Formula  Symmetry  Case  Theory  Remark  Result
BaCaTaNbO6  F-43m  +2% uniaxial strain along [001]  optB88-vdW  -  near-Fermi-level density of states (DOS, window half-width ≈ 0.2 eV) 0.287 states/eV per atom; energy relative to the unstrained structure 4.762 meV atom⁻¹; tension-positive uniaxial stress 5.670 GPa
V-Ru compound VRu7  Fm-3m  -  PBEsol  doubtful  near-Fermi-level density of states (DOS, window half-width ≈ 0.2 eV) 0.993 states/eV per atom
C2FeP2Ru3Sc2  Cm  -  LDA  -  near-Fermi-level density of states (DOS, window half-width ≈ 0.2 eV) 0.403 states/eV per atom
Nb-Ru-Ti compound Nb3Ru4Ti  I4/mmm  -  WC  -  near-Fermi-level density of states (DOS, window half-width ≈ 0.2 eV) 0.939 states/eV per atom
Co-In-Ni compound CoInNi4  Pm  -  PBEsol  -  near-Fermi-level density of states (DOS, window half-width ≈ 0.2 eV) 1.257 states/eV per atom; spin polarization around the Fermi energy -63.42 %; maximum spin magnetic moment on a single atom 1.601 μB
Al-Nb-Ru-Co compound AlNbRu4Co2  Pmm2  -  r²SCAN  -  near-Fermi-level density of states (DOS, window half-width ≈ 0.2 eV) 1.153 states/eV per atom
InCu2Sb (indium copper antimonide)  P4/mmm  -  rSCAN  -  near-Fermi-level density of states (DOS, window half-width ≈ 0.2 eV) 0.428 states/eV per atom; avg. Fermi velocity vF 9.795 10⁵ m/s
Fe2InS2  I4/mmm  -  LDA (VWN)  -  near-Fermi-level density of states (DOS, window half-width ≈ 0.2 eV) 0.336 states/eV per atom
Pd5Ag  C2/m  +2% biaxial strain in the (001) plane  optB88-vdW  -  near-Fermi-level density of states (DOS, window half-width ≈ 0.2 eV) 1.786 states/eV per atom; energy relative to the unstrained structure 9.268 meV atom⁻¹; ⟨σ∥⟩ (tension positive) 4.414 GPa
BrNiO  Pmmn  on the lattice of TiOBr  BEEF-vdW  -  near-Fermi-level density of states (DOS, window half-width ≈ 0.2 eV) 0.646 states/eV per atom; spin polarization around the Fermi energy 48.60 %; maximum spin magnetic moment on a single atom 0.724 μB
VSCl  C2/m  -0.8% uniaxial strain along [010]  rev-vdW-DF2  doubtful: the average over energy may be far from the value at the Fermi level itself, and can even change the other way  near-Fermi-level density of states (DOS, window half-width ≈ 0.2 eV) 0.690 states/eV per atom
Hf-Ti-Nb-Pb compound HfTiNbPb  P4mm  -  r2SCAN+SOC  -  near-Fermi-level density of states (DOS, window half-width ≈ 0.2 eV) 0.632 states/eV per atom; avg. Fermi velocity vF 3.813 10⁵ m/s
Hf2ReMn3  R-3m  -  optPBE-vdW  -  near-Fermi-level density of states (DOS, window half-width ≈ 0.2 eV) 0.821 states/eV per atom; spin polarization around the Fermi energy 28.09 %; maximum spin magnetic moment on a single atom 1.269 μB
WCoRu3  Cm  -  MS1  -  near-Fermi-level density of states (DOS, window half-width ≈ 0.2 eV) 0.909 states/eV per atom
Y-Os-Au compound Y3Os2Au  P4/mmm  -  HSEsol  -  near-Fermi-level density of states (DOS, window half-width ≈ 0.2 eV) 0.300 states/eV per atom
Mo3Pd5  Pmm2  -  HSE06  -  near-Fermi-level density of states (DOS, window half-width ≈ 0.2 eV) 0.472 states/eV per atom
CCrMoSi2Y2  Cm  -  MN15-L  -  near-Fermi-level density of states (DOS, window half-width ≈ 0.2 eV) 0.312 states/eV per atom
Ru-Cu-Al compound RuCu4Al2  I4mm  -  optB86b-vdW  -  near-Fermi-level density of states (DOS, window half-width ≈ 0.2 eV) 0.756 states/eV per atom
MnFe3Ge4 (manganese iron germanide)  R3  on the lattice of MnFe3Si4  PBEsol  -  near-Fermi-level density of states (DOS, window half-width ≈ 0.2 eV) 0.900 states/eV per atom; spin polarization around the Fermi energy -12.27 %; maximum spin magnetic moment on a single atom 0.522 μB
Nb-W-Pt-Al compound NbW2Pt2Al4  C222  -  PBEsol  doubtful: the average over energy may be far from the value at the Fermi level itself, and can even change the other way  near-Fermi-level density of states (DOS, window half-width ≈ 0.2 eV) 0.717 states/eV per atom
titanium monocarbide  P-6m2  on the lattice of WC  HISS  -  near-Fermi-level density of states (DOS, window half-width ≈ 0.2 eV) 0.091 states/eV per atom
Sc-Ir-Ga compound ScIr2Ga  Fm-3m  -  PBEsol  -  near-Fermi-level density of states (DOS, window half-width ≈ 0.2 eV) 0.101 states/eV per atom; isotropic shear modulus μ (Hill approximation) 103.0 GPa; aggregate Young's modulus Y (VRH) 267.0 GPa; elastic constant C11 328.7 GPa; elastic constant C12 162.5 GPa; elastic constant C44 119.0 GPa
Sc2Zr3N4 (scandium zirconium nitride)  P-3m1  -  HSE06  doubtful  near-Fermi-level density of states (DOS, window half-width ≈ 0.2 eV) 0.309 states/eV per atom
ordered Mg0.5Hg0.5SnSe2  P2/m  -  HSE06  -  near-Fermi-level density of states (DOS, window half-width ≈ 0.2 eV) 0.142 states/eV per atom